Simulation summary

Sc2BiSbTe6 (space group Cm) by r2SCAN+D3(BJ) -> directional harmonic mean hole mass ⟨1/mh*⟩⁻¹ 0.341 mₑ
HgCd2PbSe4 (space group I-42m) by DFT (r2SCAN) -> directional harmonic mean hole mass ⟨1/mh*⟩⁻¹ 1.006 mₑ, arithmetic mean of the Voigt and Reuss shear moduli 4.48 GPa, polycrystalline Young's modulus (Hill) 13.01 GPa, stiffness matrix element C11 53.59 GPa, stiffness matrix element C12 41.76 GPa, stiffness matrix element C13 42.18 GPa
NaAlP2Se6 (space group C2) by DFT (LDA) -> directional harmonic mean hole mass ⟨1/mh*⟩⁻¹ 1.138 mₑ
Mg3LuSc2N3O3 (space group C2/m) by DFT-PBEsol -> directional harmonic mean hole mass ⟨1/mh*⟩⁻¹ 0.253 mₑ, arithmetic mean of the Voigt and Reuss shear moduli 136.6 GPa, polycrystalline Young's modulus (Hill) 326.0 GPa, Γ-point frequency of the computational cell's topmost phonon branch 617.4 cm-1, E_mix (ref. MgScNO and MgLuNO, both P4/mmm) 7.261 meV/atom, VRH Poisson's ratio 0.194
RbLiCuAs (space group P21/m) by hybrid DFT (HSE06) -> directional harmonic mean hole mass ⟨1/mh*⟩⁻¹ 0.378 mₑ
ordered Hf0.5Zr0.5Si2C3 (space group Cm) by GLLB-SC -> directional harmonic mean hole mass ⟨1/mh*⟩⁻¹ 0.936 mₑ
ordered MgGeP0.5Sb1.5 (space group C2) by DFT (r2SCAN) -> directional harmonic mean hole mass ⟨1/mh*⟩⁻¹ 0.164 mₑ, arithmetic mean of the Voigt and Reuss shear moduli 23.55 GPa, polycrystalline Young's modulus (Hill) 61.08 GPa, VRH Poisson's ratio 0.297, speed of sound (longitudinal, polycrystalline) 4.373 km/s, aggregate shear-wave velocity VS 2.351 km/s
ZnSnSeTe (space group P63mc) by rVV10 -> directional harmonic mean hole mass ⟨1/mh*⟩⁻¹ 0.237 mₑ, arithmetic mean of the Voigt and Reuss shear moduli 11.60 GPa, polycrystalline Young's modulus (Hill) 30.43 GPa, stiffness matrix element C11 63.60 GPa, stiffness matrix element C12 21.78 GPa
ordered Sn0.25Ge0.75Se0.25S0.25Te0.5 (space group Pm) by DFT-PBEsol (remark: doubtful: the gap is so narrow that the bands may be inverted) -> directional harmonic mean hole mass ⟨1/mh*⟩⁻¹ 0.096 mₑ
Na2KP (space group Fm-3m) by SCAN+rVV10 -> directional harmonic mean hole mass ⟨1/mh*⟩⁻¹ 0.414 mₑ
PbMgSe2 (space group R3m) by DFT-PBEsol -> directional harmonic mean hole mass ⟨1/mh*⟩⁻¹ 0.385 mₑ, arithmetic mean of the Voigt and Reuss shear moduli 25.56 GPa, polycrystalline Young's modulus (Hill) 66.68 GPa, stiffness matrix element C11 80.44 GPa, stiffness matrix element C12 42.38 GPa
MoTe2 (space group P-6m2), ultrathin sheet, N = 3 layers by TASK (remark: doubtful) -> directional harmonic mean hole mass ⟨1/mh*⟩⁻¹ 0.589 mₑ
PbZnTe2 (space group P3m1), sheet, 1 layer by TASK -> directional harmonic mean hole mass ⟨1/mh*⟩⁻¹ 1.059 mₑ
ordered Rb0.5K0.5ZnP (space group P-3m1) by DFT-PBEsol -> directional harmonic mean hole mass ⟨1/mh*⟩⁻¹ 0.185 mₑ, arithmetic mean of the Voigt and Reuss shear moduli 28.33 GPa, polycrystalline Young's modulus (Hill) 68.87 GPa, stiffness matrix element C11 117.8 GPa, stiffness matrix element C12 33.05 GPa
CdTlF2Br (space group P4mm) by DFT (LDA) -> directional harmonic mean hole mass ⟨1/mh*⟩⁻¹ 1.505 mₑ
Mg2Hg3CdO6 (space group P1) by DFT (r2SCAN) (remark: doubtful: the gap is so narrow that the bands may be inverted) -> directional harmonic mean hole mass ⟨1/mh*⟩⁻¹ 0.324 mₑ